First-principles data

V7SiAl4C4 [Aem2] (far pair) was studied in HSE06 (remark: doubtful: it includes the strain energy of another functional's geometry), where its E_int of the pair (< 0 for attraction) equals -0.035 eV.

Within r²SCAN, tantalum vanadium nitride (Ta₈VN₉) [R3m, #160] (far pair) (remark: doubtful: the cell, or its vacuum, may be too small for this result) is found to have an E_int of the pair (< 0 for attraction) of -0.024 eV.

W₄SiSe₇ [C2/m, #12] (middle pair) was studied in LDA (remark: doubtful: it includes the strain energy of another functional's geometry), where its E_int of the pair (< 0 for attraction) equals -0.696 eV.

WTa₃Ca₃N₇Cl [R3m, #160] (far pair) was studied in r²SCAN (remark: doubtful: the cells may differ in a second way, such as a distortion that only some of them made, so their differences needn't come from the stated change), where its E_int of the pair (< 0 for attraction) equals 0.003 eV.

tantalum copper nitride (Ta₈CuN₉) [R3m, #160] (far pair) was studied in HSE06 (remark: doubtful: it includes the strain energy of another functional's geometry), where its E_int of the pair (< 0 for attraction) equals 0.061 eV.

SnPb₆PTe₆ [P1, #1] (close pair) was studied in rev-vdW-DF2 (remark: doubtful: it includes the strain energy of another functional's geometry), where its E_int of the pair (< 0 for attraction) equals 0.297 eV.

Within HSE06, scandium gallium boride (Sc₈GaB₁₈) [C2/c, #15] (middle pair) (remark: doubtful: it includes the strain energy of another functional's geometry) is found to have an E_int of the pair (< 0 for attraction) of 0.027 eV.

SnPt₇Al₄ intermetallic [Cm, #8] (close pair) was studied in CHGNet 0.3.0 (machine-learned potential), where its E_int of the pair (< 0 for attraction) equals 0.146 eV.

Within SevenNet-l3i5+D3(BJ) (machine-learned potential), Cd5InHg2Zn4S12 [P3m1] (far pair) (remark: doubtful: the cells may differ in a second way, such as a distortion that only some of them made, so their differences needn't come from the stated change) is found to have an E_int of the pair (< 0 for attraction) of 0.203 eV.

Within PBEsol, indium aluminum tin antimonide (In₂Al₆SnSb₇) [C2, #5] (close pair) is found to have an E_int of the pair (< 0 for attraction) of -0.012 eV.

Ti₃Ba₃PO₈ [Cm, #8] (close pair) was studied in PBEsol (remark: doubtful), where its E_int of the pair (< 0 for attraction) equals -3.537 eV.

Zn2Si33C35 [P1] (close pair) was studied in optPBE-vdW (remark: doubtful: it includes the strain energy of another functional's geometry), where its E_int of the pair (< 0 for attraction) equals -0.624 eV.

Cr15Sb [Immm] (close pair) was studied in PET-OMat-S (machine-learned potential), where its E_int of the pair (< 0 for attraction) equals 0.817 eV.

Within LDA, indium gallium aluminum antimonide (InGa₅AlSb₇) [Cm, #8] (far pair) (remark: doubtful: it includes the strain energy of another functional's geometry) is found to have an E_int of the pair (< 0 for attraction) of -0.020 eV.

Ta₆Y₃ON₁₁ [Amm2, #38] (close pair) was studied in LDA (remark: doubtful: it includes the strain energy of another functional's geometry), where its E_int of the pair (< 0 for attraction) equals 0.030 eV.

Within GAM, Pd13Pt2Au18 [C2] (far pair) (remark: doubtful: it includes the strain energy of another functional's geometry) is found to have an E_int of the pair (< 0 for attraction) of 0.026 eV.